First-principles data

Q: What does r2SCAN+rVV10 give for Zn-Sn co-doped h-BN-like GaN (4.17% Zn, 4.17% Sn of cation sites), constrained to be planar (no applied stress, one SQS realization with cell contents Ga44Zn2Sn2N48)?
A: The ECN(Ga) is 3.5, the mean bond distance of Ga to its bonded neighbours is 1.935 Å, the ECN(Zn) is 3.3, the mean bond distance of Zn to its bonded neighbours is 1.992 Å, the ECN(Sn) is 4.4 and the mean bond distance of Sn to its bonded neighbours is 2.076 Å.